First-principles data

Calculations on Si on Al's site next to interstitial O in α-Al2O3 (R-3c) (charge -1, C1 symmetry, local vibrational mode: the highest of 2) with HSE06 at r2SCAN's lattice (remark: its lab check passed, but had no case like this) yield a harmonic mode frequency ω (80-site supercell, Brillouin zone sampled at one point) of 993 cm⁻¹.
With HSE06 at r2SCAN's lattice, we obtain for Cl on Te's site next to interstitial H in zinc-blende CdTe (F-43m) (charge 0, Cs symmetry, local vibrational mode: the highest of 4, an asymmetric Cd-H-Cd stretch) (remark: rough, as the stretch pulls hard on its neighbours) a harmonic mode frequency ω (64-site supercell, Brillouin zone sampled at one point) of 1403 cm⁻¹.
With r2SCAN+rVV10, we obtain for the band of the rock of CH3 bonded to Si (the higher in wavenumber of 2 such; 2 modes per cell) at the reacting site after the step O-H* + SiMe3(NEt2) → O-SiMe2(NEt2)* + CH4 on α-cristobalite SiO2(101) with 4.9 single silanols per nm² (1.6 nm² cell) (remark: such values missed their lab check in r2SCAN+rVV10; the product may have lower forms) an intensity-weighted mean harmonic frequency of 840 cm⁻¹.
With rev-vdW-DF2, we obtain for the band of the antisymmetric Mo-O stretch of O bonded to Mo (one mode per cell) at the reacting site after the step O-H* + MoO2Cl2 → O-MoO2Cl* + HCl on amorphous InGaZnO4 with 6.9 OH per nm² (1.2 nm² cell) (remark: such values missed their lab check in r2SCAN+rVV10; one small patch, and a learned potential made the glass; the product may have lower forms) an ω$_{harm}$ of 909 cm⁻¹.
With RPBE at r2SCAN's lattice, we obtain for N on O's site next to a vacancy of O in cubic Y2O3 (Ia-3) (charge -1, C1 symmetry, local vibrational mode: the only one) (remark: its lab check passed, but had no case like this; may lie within the host's longitudinal optical band) a harmonic vibrational wavenumber of 620 cm⁻¹.
Calculations on the Be–Se complex (BeIn–SeP) in ZB InP (charge 0, C3v symmetry, local vibrational mode: the 2nd highest of 4) with r2SCAN (remark: may lie within the host's longitudinal optical band) yield a harmonic vibrational wavenumber of 354 cm⁻¹ and a harmonic mode frequency ω (64-site supercell, Brillouin zone sampled at one point) of 355 cm⁻¹.
With HSE06, we obtain for the In–Si complex (InGe–SiGe) in diamond-cubic Ge (at the measured lattice, charge -1, C3v symmetry, local vibrational mode: the highest of 2, 2-fold degenerate) a harmonic mode frequency ω (64-site supercell, Brillouin zone sampled at one point) of 404 cm⁻¹.
Calculations on the band of the Si-Cl stretch of Cl bonded to Si (one mode per cell) at the reacting site before the step Cl* + H* → HCl(g) (at neighbouring atoms of two dimers in one row (Si-Cl and Sn-H)) on (001)-oriented silicon (2×1 surface, bare apart from the active site) (simulation cell of 2.4 nm²) with PBEsol yield an ω$_{harm}$ of 524 cm⁻¹.
Calculations on the band of the C-O stretch of O bonded to C and W (mixed with the antisymmetric deformation of CH3 bonded to C; the higher in wavenumber of 2 such; one mode per cell) at the reacting site after the step Ru(dmbd)(CO)3 → Ru(dmbd)(CO)2* + CO* (dmbd = 2,3-dimethylbutadiene) on bare W(110) surface (simulation cell of 1.1 nm²) with r2SCAN+rVV10 (remark: such values missed their lab check in r2SCAN+rVV10; the product may have lower forms) yield an ω$_{harm}$ of 1446 cm⁻¹.
Calculations on the band of the rock of CH3 bonded to three Mo (the higher in wavenumber of 2 such; one mode per cell) at the reacting site after the step AlMe2(OiPr) → AlMe(OiPr)* + Me* on bare Mo(110) surface (simulation cell of 1.1 nm²) with PBEsol (remark: such values missed their lab check in r2SCAN+rVV10; the product may have lower forms) yield an ω$_{harm}$ of 593 cm⁻¹.
With rev-vdW-DF2, we obtain for the band of the O-H stretch of OH bonded to Hf and two Zr (one mode per cell) at the reacting site after the step O-H* + O-HfCl3* → (O)2HfCl2* + HCl (earlier: HfCl4 binds at O-H and loses Cl as HCl) on hydroxylated monoclinic ZrO$_2$($\bar{1}$11) slab carrying 4.5 bridging OH groups per square nanometer (simulation cell of 1.3 nm²) (remark: such values missed their lab check in r2SCAN+rVV10; the product may have lower forms) an ω$_{harm}$ of 3601 cm⁻¹.
With HSE06 at r2SCAN's lattice, we obtain for the B–Si complex (BAl–SiAl) in wurtzite AlN (charge +1, C1 symmetry, local vibrational mode: the 2nd highest of 4) (remark: may lie within the host's longitudinal optical band) a harmonic vibrational wavenumber of 945 cm⁻¹.
Calculations on interstitial P (P$_\text{i}$) in zinc-blende GaP (F$\bar{4}$3m, cubic) (charge -1, C2 symmetry, local vibrational mode: the 4th highest of 4 found about its light atoms, in a phonon gap) with r2SCAN (remark: its lab check passed, but had no case like this) yield a harmonic vibrational wavenumber of 284 cm⁻¹.
Calculations on the band of the Hf-N stretch of NH bonded to three Hf (mixed with the antisymmetric Hf-O stretch of O bonded to three Hf; skeletal bend at Hf bonded to N and five O; the lower in wavenumber of 2 such; one mode per cell) at the reacting site after the step N-H* + HfCl4 → N-HfCl3* + HCl on aminated monoclinic HfO$_2$(001) bearing 3.8 μ-NH$_2$ and 3.8 μ-OH per nm² (simulation cell of 1.1 nm²) with PBEsol (remark: such values missed their lab check in r2SCAN+rVV10; the product may have lower forms; less sure, as it couples to atoms that were held) yield an ω$_{harm}$ of 547 cm⁻¹.
Calculations on the Al–H complex (Al$_\text{Zn}$–H$_\text{i}$) in zinc-blende ZnS (F$\bar{4}$3m, cubic) (charge 0, C3v symmetry, local vibrational mode: the highest of 5, mainly a stretch of Al-H) with r2SCAN yield a harmonic vibrational wavenumber of 1663 cm⁻¹, a harmonic mode frequency ω (64-site supercell, Brillouin zone sampled at one point) of 1670 cm⁻¹ and a wavenumber ν̃ in the harmonic approximation for ²H on the defect's H site of 1191 cm⁻¹.
With PBEsol, we obtain for the band of the symmetric Ru-F stretch of F bonded to three Ru (one mode per cell) at the reacting site before the step F* + SiF3* → SiF4 (earlier: SiF4 dissociates at its bond to F) on bare Ru(0001) surface (simulation cell of 1.0 nm²) (remark: such values missed their lab check in r2SCAN+rVV10) an ω$_{harm}$ of 384 cm⁻¹.
Calculations on Ti on Hf's site next to interstitial H in HfSiO4 (I41/amd) (charge 0, C1 symmetry, local vibrational mode: the 3rd highest of 3, a bend or wag of H across its bond to O, in a phonon gap) with PBEsol at r2SCAN's lattice (remark: its lab check passed, but had no case like this) yield a harmonic vibrational wavenumber of 740 cm⁻¹.
Calculations on the band of the rock of CH3 bonded to N (the 3rd highest in wavenumber of 3 such; one mode per cell) at the reacting site before the step SiMe3* → SiMe2* + Me* (earlier: SiMe3(NMe2) dissociates at its bond to NMe2) on bare Ir(111) surface (simulation cell of 1.0 nm²) with r2SCAN+rVV10 (remark: such values missed their lab check in r2SCAN+rVV10) yield an ω$_{harm}$ of 1072 cm⁻¹ and a harmonic wavenumber with deuterium substituted for hydrogen of 826 cm⁻¹.
Calculations on the Si–Ta complex (SiHf–TaHf) in ordered Hf$_{0.5}$Zr$_{0.5}$O$_2$ (Pc, monoclinic) (polar orthorhombic phase, Hf and Zr in alternate (001) planes, charge +1, C1 symmetry, local vibrational mode: the highest of 3, mainly a stretch of O-Si) with PBEsol at r2SCAN's lattice (remark: its lab check passed, but had no case like this) yield a harmonic vibrational wavenumber of 844 cm⁻¹.
Calculations on the In–N complex (InSn–NO) in rutile SnO$_2$ (P4$_2$/mnm, tetragonal) (charge +4, C1 symmetry, local vibrational mode: the 3rd highest of 4) with RPBE at r2SCAN's lattice (remark: its lab check passed, but had no case like this; may lie within the host's longitudinal optical band) yield a harmonic vibrational wavenumber of 799 cm⁻¹.
Calculations on the band of the N-H stretch of hydrogen-bonded NH2 bonded to Ga (one mode per cell) at the reacting site after the step N-H* + SiMe3(NMe2) → N-SiMe3* + HNMe2 on GaN(10-10), with one NH2 on each top Ga and one H on each top N (1.0 nm² cell) with rev-vdW-DF2 (remark: the product may have lower forms) yield an ω$_{harm}$ of 3275 cm⁻¹.
With r2SCAN+rVV10, we obtain for the band of the symmetric N-H stretch of NH2 bonded to Hf (the lower in wavenumber of 2 such; one mode per cell) at the reacting site before the step N-HfCl(NH2)2* + NH3 → N-Hf(NH2)3* + HCl (earlier: HfCl4 binds at N-H and loses Cl as HCl, then NH3 replaces the grafted group's Cl with NH2, releasing HCl (twice)) on β-Si$_3$N$_4$(0001) surface terminated with 6.0 NH$_2$ and 6.0 NH per nm² (simulation cell of 1.5 nm²) (remark: such values missed their lab check in r2SCAN+rVV10) an ω$_{harm}$ of 3422 cm⁻¹, an anharmonic wavenumber ν̃_anh (Morse approximation) of 3263 cm⁻¹ and a harmonic wavenumber with deuterium substituted for hydrogen of 2475 cm⁻¹.
Calculations on the H interstitial (H$_\text{i}$) in cubic Sc$_2$O$_3$ (Ia$\bar{3}$, cubic) (charge -1, C3 symmetry, local vibrational mode: the highest of 2, 2-fold degenerate) with HSE06 at r2SCAN's lattice yield a harmonic mode frequency ω (80-site supercell, Brillouin zone sampled at one point) of 1295 cm⁻¹.
Calculations on the Al–P complex (AlGe–PGe) in α-quartz GeO$_2$ (charge 0, C1 symmetry, local vibrational mode: the 2nd highest of 12, mainly a stretch of O-P) with HSE06 at r2SCAN's lattice (remark: its lab check passed, but had no case like this) yield a harmonic vibrational wavenumber of 1092 cm⁻¹.